First-principles data

compound & symmetry & system & theory & remark & surface energy [J m⁻²] & experiment \\
\hline
(10$\bar{1}$0) hexagonal carborundum surface & No. 194 & film thickness 9.9 Å & DFT-PBE & - & 3.0 & SiC (phase not stated): mean surface energy 2.8 J/m² (ceramic) \\
(110) zinc-blende ZnO surface & - & film thickness 4.9 Å & RPBE & doubtful: it includes the strain energy of another functional's geometry & 0.8 & - \\
(010) monoclinic yttrium orthoniobate surface & - & film thickness 10.9 Å & DFT-PBEsol & - & 1.3 & - \\
(010) orthorhombic W-Mo compound WMo surface & No. 65 & film thickness 6.7 Å & DFT-PBE & - & 3.1 & - \\
(010) orthorhombic scandium indium aluminum nitride Sc$_3$InAlN$_5$ surface & No. 44 & film thickness 6.7 Å & revTPSS & doubtful: it includes the strain energy of another functional's geometry & 1.1 & - \\
(11$\bar{2}$0) trigonal In$_2$GaAs$_2$Sb surface & No. 156 & film thickness 8.6 Å & DFT-PBEsol & - & 0.4 & - \\
(111) fluorite-type cobalt disilicide surface & No. 225 & film thickness 15.3 Å & PET-MAD-S 1.6 (machine-learned potential) & - & 1.5 & - \\
(100) FeB-type titanium monosilicide surface & - & film thickness 13.1 Å & PET-OMat-S (machine-learned potential) & - & 2.3 & - \\
(11$\bar{2}$0) rhombohedral Ni-Pt compound NiPt surface & No. 166 & film thickness 9.5 Å & DFT-PBE & - & 2.0 & - \\
Cd3SSeTe & Cm & (010) face, film thickness 8.7 Å & DFT-PBEsol & - & 0.3 & - \\
(10$\bar{1}$0) rhombohedral nickel monoaluminide surface & No. 166 & film thickness 7.0 Å & DFT (LDA) & doubtful: it includes the strain energy of another functional's geometry & 1.6 & - \\
(100) orthorhombic tantalum vanadium carbide Ta$_2$VC$_3$ surface & No. 71 & film thickness 9.2 Å & MACE-MPA-0 (machine-learned potential) & - & 2.5 & - \\